DFT results

| Crystal | Symmetry | Case | Method | Result |
|---|---|---|---|---|
| Au2As2S3TeSe2 | Cm | - | r²SCAN | N(E) within ~0.2 eV of E_F 0.358 states/eV per atom |
| PtGe2 | Pnnm | - | GGA-PBEsol | N(E) within ~0.2 eV of E_F 0.372 states/eV per atom |
| NbMoN2Br2 | P-6m2 | - | DFT-LDA | N(E) within ~0.2 eV of E_F 0.882 states/eV per atom |
| 4H-gold | - | initial symmetry P63/mmc | r²SCAN | N(E) within ~0.2 eV of E_F 0.269 states/eV per atom; Fermi-surface average of v_F 14.18 10⁵ m/s |
| Mn6IrFeN2 | #225 | - | GGA-PBE | N(E) within ~0.2 eV of E_F 1.252 states/eV per atom; spin polarization near the Fermi level 9.37 %; largest atomic spin magnetic moment 2.807 Bohr magnetons |
| Ni2AgCuAl2 | #38 | +1.2% isotropic strain within the (001) plane | AM05 | N(E) within ~0.2 eV of E_F 0.385 states/eV per atom; strain-induced change in total energy 4.415 meV/atom; average in-plane stress (tensile positive) 3.242 GPa |
| ordered InTe0.5S0.5 | #166 | - | GGA-PBE | N(E) within ~0.2 eV of E_F 0.524 states/eV per atom; Fermi-surface average of v_F 6.775 10⁵ m/s |
| InNaO | #123 | -1.2% isotropic strain within the (001) plane | DFT-LDA | N(E) within ~0.2 eV of E_F 0.207 states/eV per atom; Fermi-surface average of v_F 5.880 10⁵ m/s; strain-induced change in total energy 1.686 meV/atom; average in-plane stress (tensile positive) -1.551 GPa |